DFT results

| crystal | space group | system | method | formation enthalpy [eV] |
|---|---|---|---|---|
| Al3 Ga2 In1 N6 | Pm | neutral nitrogen-on-aluminum antisite defect (NAl) (site 3 of 3), relative to the pure elements, supercell of 24 atoms | r2SCAN meta-GGA | 9.12 |
| Mo1 S2 Se2 W1 | P1 | neutral sulfur-on-selenium antisite defect (SSe) (site 4 of 4), relative to the pure elements, supercell of 24 atoms | r2SCAN+D3(BJ) | -0.49 |
| ordered Ge$_{0.5}$Si$_{2.5}$N$_4$ | Pm | neutral germanium-on-silicon antisite defect (GeSi) (site 4 of 5), relative to the pure elements, supercell of 28 atoms | PET-OMat-S+D3(BJ) (machine-learned potential) | 2.54 |
| Hf1 O8 Ti1 Zr2 | Cmm2 | neutral hydrogen at an interstitial site (H$_\text{i}$), relative to the pure elements, supercell of 24 atoms | SevenNet-0 (machine-learned potential) | 0.31 |